Simulation summary

When wurtzite AlN [P6$_3$mc] (shear strain of +1.12% between the [0001] and [11$\bar{2}$0] directions) is calculated with BEEF-vdW, the theoretical E$_g$^dir is 4.229 eV. In the lab, unstrained AlN (P63mc) shows a band gap of 6.1 eV (direct).

When ScRhZn4 [F-43m] is calculated with BLYP, the theoretical E$_g$^dir is 0.493 eV.